At the PBEsol level, Sn2PbMg3Se6 (tin lead magnesium selenide) (space group C2/m) (remark: doubtful: it includes the strain energy of another functional's geometry) shows an energy relative to the composition-weighted average of PbMgSe2 and SnMgSe2 in their R-3m forms of 0.639 meV atom⁻¹.